HSE03 predicts that the (010) surface of Al2InGa3Sb6 in Cm (slab thickness = 13.1 Å) has a valence band maximum below the vacuum level of 4.88 eV.
DFT (PBEsol) predicts that the (110) surface of Na2HF in P4/mmm (4.7 Å film) has a valence band maximum below the vacuum level of 4.61 eV.